First-principles data

Compound; Space group; Case; Functional; Remark; Result
hexagonal NbMn2; #194; dilute Si dopant; r2SCAN; it replaces Mn; "dissolution energy at saturation -0.02 eV; change in volume on solute incorporation -2.8 Å³ per solute atom"
tetragonal LaAu2In2(001) surface; #139; terminated by 2 In, with Au beneath; r2SCAN; -; work function φ 4.3 eV
Mg2Ga2SeS4; P-3m1; Ga vacancy; r2SCAN+rVV10 with HSE06 band edges; further charges may be stable; "number of unpaired spins in charge state -1 0.00; number of unpaired spins in charge state -2 1; number of unpaired spins in charge state -3 0.00"
ZnMo2O7; P21; interstitial H; r2SCAN with HSE06 band edges; -; PL FWHM (300 K, hole capture, initial charge 0) 0.65 eV
Nb2MoO8; P1; Fe on Nb's site, site 1a at 0.37 0.13 0.26; r2SCAN with HSE06 band edges; -; emission FWHM at 300 K for electron capture in charge state 0 0.66 eV
cubic ordered Cd0.75Zn0.25Te; #215; vacancy-mediated zinc self-diffusion, ion charge: 2, path: the easiest; HSE06 on a learned potential's paths; -; migration barrier via the ion's own sites only 1.42 eV
Zn0.857Sn0.143Se; F-43m; random alloy; r2SCAN; The cell didn't keep the structure that is given, since its atoms moved up to 1.5 Å from their sites, so its values are those of a distorted form; formation energy per atom -0.7 eV atom⁻¹
orthorhombic Ba2MnS3(100) surface; #62; Ba-terminated, with S (out of MnS), Ba, S, Mn (out of MnS) and S beneath; r2SCAN+rVV10; -; outward displacement of the outermost Ba atoms relative to the slab centre -0.21 angstrom